* reactant complex of the gas-phase ligand exchange Ti(CH3)2Cp2 + Zn(C2H5)2 → Ti(C2H5)(CH3)Cp2 + Zn(C2H5)(CH3), spin singlet: ωB97X-D3(BJ) titanium–carbon distance for the bond that the reaction cleaves 2.15 Å, Mayer bond order of the reaction's scissile Ti–C bond 1.07, zinc–carbon distance for the bond that the reaction cleaves 1.97 Å, Mayer bond order of the reaction's scissile Zn–C bond 0.95, d(Ti–C) for the bond formed by the reaction 4.80 Å, MBO(Ti–C) for the bond formed during the reaction 0.00
* adsorbate-free anatase TiO<sub>2</sub>(101), reaction Si2Cl6 → SiCl3* + SiCl3* (dissociative adsorption; SiCl3 = trichlorosilyl), 1.16 nm² surface cell: r2SCAN+rVV10 vacuum-referenced highest occupied level of the unreacted slab -7.85 eV, energy of the slab's lowest unoccupied state relative to the vacuum level before reaction -4.97 eV, change in outward dipole moment per cell from the initial surface to the transition state -0.53 e Å, Hirshfeld atomic charge q of the Ti reaction center at the transition state 0.89 e